DFT results

Sn2Ge2BSi7 [P1], close pair; r2SCAN meta-GGA; shortest distance between the two B atoms: 1.885 Å